wurtzite mercuric sulfide was studied in revPBE0, where its computed smallest direct gap equals 1.237 eV. Measurements on HgS (α (cinnabar, hexagonal), P3121) find a band gap of 2.0 eV.
Within r2SCAN, CuHg2GaTeS3 (#1) is found to have a computed smallest direct gap of 0.232 eV.
Within HSE12+SOC, Lu2OSeF2 (#166) (+2% (11-20) biaxial strain, out-of-plane dimension fixed) is found to have a computed smallest direct gap of 3.736 eV.
CdZn2HgSeTe3 (#8) was studied in BEEF-vdW, where its computed smallest direct gap equals 0.197 eV.
Within PBEsol+D3(BJ), La2SeO5 (#39) is found to have a computed smallest direct gap of 3.699 eV.
Within B1WC, Be3ZnS2Se2 (#160) (-3% (0001) biaxial strain) is found to have a computed smallest direct gap of 3.340 eV.
Nb2O2IBr3 (P1) was studied in optB88-vdW, where its computed smallest direct gap equals 0.945 eV.
Within r²SCAN+D3(BJ), 3R-molybdenum(IV) sulfide (#160) (-2% axial strain in the [1-100] direction) is found to have a computed smallest direct gap of 1.879 eV.
MgCdZnO3 (#156) was studied in DD-r²SCANH, where its computed smallest direct gap equals 2.299 eV.
potassium monoxide (#62) was studied in r2SCAN, where its computed smallest direct gap equals 2.903 eV.
lithium bismuthide (#194) (lattice parameters set to Li3Sb values) was studied in mBJ+SOC, where its computed smallest direct gap equals 1.160 eV.
Ga3AlP2As2 (#25) (external pressure of 1.5 GPa) was studied in r²SCAN+D3(BJ), where its computed smallest direct gap equals 1.720 eV.